O2 adsorbed on α-cristobalite SiO2(101) with 2.4 OSiMe3 and 2.4 OH per nm² (coverage 0.61 per nm², reacted: CH3O2 (with CH3 from the surface, on Si)) was studied in RPBE-D3//r2SCAN+rVV10 (remark: not checked against measurements; one of several forms of this termination; other products may be lower), where its ΔE_ads, reactive, from the gas phase (exothermic < 0) equals -1.67 eV.
An O atom (neighbours Zn at 1.91 Å (which has 4 O), Zn at 1.96 Å (4 O), Zn at 1.97 Å (4 O), Zn at 2.09 Å (5 O)) in amorphous In-Ga-Zn oxide (In:Ga:Zn = 1:3:6) (defect-free, quenched sample 4, 1 eV broadening, energy scale calibrated to ZnO's measured peak) was studied in LAK with a full core hole on r2SCAN geometries (remark: such values missed their lab check; a learned potential made the glass), where its O K-edge absorption onset at a cross section of 0.25 Mb equals 532.09 eV, its centre of gravity of the oxygen K-edge X-ray absorption spectrum over 528–548 eV equals 538.41 eV, its energy position of peak 1 of 2 in the O K-edge X-ray absorption near-edge structure equals 536.1 eV and its O K-edge absorption peak energy (2nd of 2 peaks) equals 541.4 eV.